Calculated properties

clean Cu(111), (cyclopentadienyl)trimethoxohafnium adsorbed, in-plane cell area 0.88 nm² | r²SCAN+rVV10 | shortest distance from the molecule's Hf to the surface's Cu 2.89 Å | shortest distance from the molecule's O to the surface's Cu 2.01 Å | elongation of the molecule's most stretched Hf-O bond on adsorption 8 % | net Bader charge of the adsorbed molecule -0.11 e
NH₂* + O* → NH* + OH* on Co(0001) | harmonic transition-state theory on rev-vdW-DF2 (remark: this method missed its lab check on barriers) | log10 of the forward rate constant in s⁻¹ (200 °C, per site at unit coverages) 5.6 | log10 of the forward rate constant in s⁻¹ (300 °C, per site at unit coverages) 6.8 | log10 of the forward rate constant in s⁻¹ (400 °C, per site at unit coverages) 7.7 | log10 of the backward rate constant in s⁻¹ (300 °C, per site at unit coverages) 5.3
gas-phase reaction SiCl3(NEt2) → SiCl3(NHEt) + C2H4 | PBE0-D3(BJ) (remark: not checked against measurements) | activation enthalpy at 298 K (one step) 298.0 kJ/mol | activation entropy at 298 K and 1 bar (one step) 3 J/(mol K)
the reaction AlH(hfac)* → Al(hfac)* + H* on Al-terminated θ-CuAl2(001), hfac: hexafluoroacetylacetonate | optB88-vdW//rev-vdW-DF2 (remark: the same calculation in rev-vdW-DF2 missed its lab check; the saddle has no imaginary mode on a rigid slab) | activation barrier from the adsorbed reactant 1.03 eV
the reaction RuO* → Ru* + O* on Ru(10-15) | harmonic transition-state theory on RPBE//rev-vdW-DF2 | log10 of the forward rate constant in s⁻¹ (200 °C) 4.5 | log10 of the forward rate constant in s⁻¹ (300 °C) 6.0 | log10 of the forward rate constant in s⁻¹ (400 °C) 7.1 | log10 of the backward rate constant in s⁻¹ (300 °C, per site at unit coverages) 5.3
gas-phase dissociative electron attachment e⁻ + Mo(CO)4(PMe3) → Mo(CO)3(PMe3)⁻ + CO | PBE0-D3(BJ)//ωB97X-D3(BJ) (remark: not checked against measurements) | thermochemical threshold energy at 0 K 0.74 eV
diamond cubic Si in Fd3̄m, carbon–vacancy pair, charge +1, spin 1/2, about C3v symmetry, nucleus: Si with 4 Si at 2.35 to 2.36 Å, 5.55 Å from the atom with the most spin, mean of 3 alike | DD-PBE0 on HSE06 geometries (remark: sensitive to the k-mesh) | net spin on the atom (in its Voronoi cell) 0.013 electrons
a-InGaZnO₄ obtained at a quenching rate of 3 K ps⁻¹, O atom (of a hydroxyl; neighbours Ga at 2.00 Å (which has 5 O), In at 2.17 Å (6 O); H at 0.987 Å; 0.99 Å from the defect) at interstitial H (charge -1; as a hydroxyl; nearest metals Ga at 2.4 Å, In at 2.5 Å, In at 2.8 Å, In at 3.2 Å and Zn at 3.3 Å) | r²SCAN (remark: not checked against measurements; a learned potential made the glass; it may ionize in a larger cell; metals trap two of the electrons, and in HSE06 such forms are almost never as stable as charge +1; includes a lasting rearrangement of the glass; without the cell's charged background, about 0.2 eV higher per unit of positive charge; with the core hole its sign may differ) | initial-state O 1s binding-energy shift (relative to its element's mean in the defect-free film) 0.23 eV | initial-state O 1s binding-energy shift (relative to the same atom without the defect) 0.33 eV
monoclinic HfO2 in P21/c, F on O's site next to a vacancy of O, on the O site with 3 Hf neighbours at a mean 2.08 Å and the O site with 3 Hf neighbours at a mean 2.08 Å, net spin 1 μB at charge +2 and 0 μB at charge +1, in a metastable form at charge +1 | HSE06 (remark: the pair isn't bound at some charges; the host also self-traps holes; such energies were too low in their lab check) | vertical emission energy if radiative (hole capture at charge +1) 2.83 eV | vertical photoionization energy (hole release from charge +2) 4.96 eV
clean W(110), HfI4 adsorbed on a full inhibitor layer of trimethoxy(propyl)silane (bound by Si(nPr)(OMe)3 → SiC5H13O2* + CH2O* + ½ H2; 2.0 per nm²), in-plane cell area 1.48 nm² | rev-vdW-DF2//r²SCAN+rVV10 (remark: not checked against measurements) | molecular adsorption energy (negative if bound) -0.66 eV
clean β2(2×4) reconstruction of GaAs(001), reaction Ga(C2H5)3(g) → Ga(C2H5)2* + C2H5* (dissociative adsorption; Ga(C2H5)2 goes to the As atom and C2H5 to the Ga atom) at a threefold atom at the trench's edge and the dimer atom that it bears (bare Ga and bare As), in-plane supercell area 2.55 nm² | RPBE//r²SCAN+rVV10 (remark: not checked against measurements) | adsorption energy before reaction (negative if bound) 0.57 eV | reaction energy (from the separated reactants to the product) -0.41 eV
an O vacancy with added 2 H near the interface of amorphous Al2O3 on amorphous InGaZnO4, 2.4 Å into the amorphous InGaZnO4 from interface 1 | HSE06 (remark: one site in one model; a nearby site is lower; a lower state of another sort isn't counted; a lower structure may be missing; not checked against measurements) | binding energy (positive if bound) relative to 2 free H atoms (charge +2 before and after) 6.11 eV | binding energy (positive if bound) relative to 2 free H atoms (Fermi level at the CBM of amorphous InGaZnO4) 6.11 eV
Al(C₂H₅)₂F(ads) → Al(C₂H₅)₂(ads) + F(ads) on IrAl(110) with mixed Al/Ir termination | harmonic transition-state theory on RPBE//rev-vdW-DF2 | log10 of the forward rate constant in s⁻¹ (200 °C) 5.7 | log10 of the forward rate constant in s⁻¹ (300 °C) 7.2 | log10 of the forward rate constant in s⁻¹ (400 °C) 8.3 | log10 of the backward rate constant in s⁻¹ (300 °C, per site at unit coverages) 13.1 | log10 of the reaction probability per collision from the gas (300 °C) -4.3
silanol-terminated SiO₂ (α-cristobalite, (101) face) with 4.9 single ≡Si–OH sites per nm², C atom (in a molecule with no bond to the surface; bonded to 2 C and S) of intact adsorbed PhSH, θ = 0.61 nm⁻² | PBEsol ΔSCF on r²SCAN+rVV10 geometries (remark: its lab check passed, but had no case like this) | core-level C 1s binding energy (from the vacuum level of the adsorbate-free surface, calibrated to one measured line) 291.22 eV
gas-phase dissociative ionization e⁻ + SeMe(SMe) → Se(SMe) + CH3⁺ + 2 e⁻ | CCSD(T)//ωB97X-D3(BJ) (remark: not checked against measurements) | thermochemical threshold energy at 0 K 12.10 eV
gas-phase reaction SnCl2(NCMe) → SnCl2 + MeCN, NCMe: acetonitrile | a collision-limit estimate on r²SCAN-D4//PBE0-D3(BJ) (remark: not checked against measurements) | log10 of an upper bound on the high-pressure rate constant in s⁻¹ (200 °C) 10.0 | log10 of an upper bound on the high-pressure rate constant in s⁻¹ (300 °C) 11.2 | log10 of an upper bound on the high-pressure rate constant in s⁻¹ (400 °C) 12.0
4H-CSi, hydrogen hopping between interstitial positions, path: the lowest for long-range travel within one plane, charge +1 | HSE06 (remark: a rival form or path lies close; not checked against measurements) | migration volume (positive if pressure raises the barrier) -0.8 Å³ | slope of the migration barrier with tensile biaxial strain in the (001) plane 39 meV/% | slope of the migration barrier with tensile strain under uniaxial stress along [100] (minimum over orientations) -10 meV/% | slope of the migration barrier with tensile strain under uniaxial stress along [100] (maximum over orientations) 67 meV/%
hydrogenated amorphous silicon carbonitride (SiCN:H) with 39% H (modelled as Si36N22C28H54), one H2 molecule, at one cell's bottleneck, centred 1.96 Å from the nearest atom of the undisturbed glass, closest contact H to H 1.84 Å | transition-state theory on r²SCAN+rVV10 (remark: not checked against measurements; the glass is a bond-switching model; uncertain by an order of magnitude or more; a real film may be far more permeable) | log10 of the permeability in mol/(m s Pa) (that cell's, dilute gas, 25 °C) -16.1 | log10 of the permeability in mol/(m s Pa) (that cell's, dilute gas, 200 °C) -14.8 | log10 of the permeability in mol/(m s Pa) (that cell's, dilute gas, 400 °C) -14.1
a-Si₃N₄ slab terminated by NH₂ (4.3 nm⁻²) and NH (4.3 nm⁻²), reaction N-H* + Hf(NMe2)4 → N-Hf(NMe2)3* + HNMe2 (Hf(NMe2)4 = tetrakis(dimethylamido)hafnium) at a full inhibitor layer of benzotriazole (bound by benzotriazole + NH2* → C6H4N3* + NH3; 3.4 per nm²), less one molecule per cell,, in-plane cell area 1.16 nm² | r²SCAN+rVV10 (remark: not checked against measurements; its edge-sharing tetrahedra may be unusually reactive; one patch of a glass that a learned potential made; the slab has a lower form) | transition-state energy (relative to the separated reactants) 0.46 eV | activation barrier (from the adsorbed state) 1.51 eV | shift of the transition-state energy by the inhibitor (inhibited less uninhibited surface, each at its best site) 1.38 eV | reaction energy (from the separated reactants to the adsorbed products) 0.30 eV | reaction energy (from the separated reactants to the separated products) -0.07 eV
Mo(110) with half a monolayer of O adsorbed at three-fold hollows in a (2×1) pattern, C atom (bonded to 4 C) of intact adsorbed tBuCOOH, θ = 0.89 nm⁻² | r²SCAN ΔSCF on r²SCAN+rVV10 geometries (remark: not checked against measurements) | initial-state part of the C 1s shift (relative to C bonded to 4 C in gaseous tBuCOOH, after adding the adsorbate-free surface's work function) 1.22 eV
θ-Al₂O₃ in C2/m, aluminum–oxygen divacancy, charge 0, spin 1/2, on the Al site with 4 O at a mean 1.77 Å and the O site with 3 Al at a mean 1.83 Å, about Cs symmetry, nucleus: Al with 6 O at 1.88 to 1.96 Å, part of the defect, 3.6 Å from the atom with the most spin | DD-PBE0 on HSE06 geometries | quadrupole coupling eQVzz/h of ²⁷Al 6.49 MHz | net spin on the atom (in its Voronoi cell) 0.000 electrons
NPV₃ in Cmcm | PBEsol (remark: not checked against measurements) | Fermi surface area summed over both spins 29.6 Å⁻² | mean Fermi velocity 2.88 ×10⁵ m/s | density of states at the Fermi level 0.769 states/(eV atom)
addition MoO₂Cl₂(g) + SiH₄(g) → Mo(SiH₃O)(OH)Cl₂(g) | PW6B95-D3(BJ)//ωB97X-D3(BJ) (remark: not checked against measurements) | reaction enthalpy at 298 K -73.0 kJ/mol
Pca2₁ ZrO₂ with 6.25% Nd on cation sites, compensated by vacancies on 1.56% of O sites, stress-free, one SQS (Zr₃₀Nd₂O₆₃), homogeneous switching, polar layers become spacers and spacers become polar | LDA (remark: not checked against measurements) | switching barrier 29.1 meV per formula unit | energy of the reversed state relative to the start, with the dopants left in place 22.4 meV per formula unit | spontaneous polarization (half the charge switched along c) 48.5 μC/cm²